Computed values

(0001) surface of β-Si3N4 covered by 6.0 NH2 and 6.0 NH per nm², reaction N-H* + Cu(hfac)2 → N-Cu(hfac)* + Hhfac (first ligand exchange), A = 1.50 nm² per surface cell
functional: rev-vdW-DF2//r²SCAN+rVV10
remark: r2SCAN+rVV10 missed its lab check on barriers
ΔE‡ (from the adsorbed state): 1.33 eV
apparent barrier referenced to separated reactants: 0.15 eV
reverse reaction barrier relative to the adsorbed product state: 0.21 eV

rock salt GaN with Mg on 25% of the cation sites and Mo on 8.33% of the cation sites, stress-free, one quasi-random Ga32Mg12Mo4N48 cell
functional: HSE06 on r²SCAN+rVV10 geometries
remark: the same calculation in r2SCAN+rVV10 missed its lab check
energy above the wurtzite phase: 465.2 meV per formula unit